First-principles data

When sodium tetrafluoroaurate in I4/mcm is calculated with DFT (PBE) (remark: doubtful), the conduction-band effective mass is 2.51 m₀.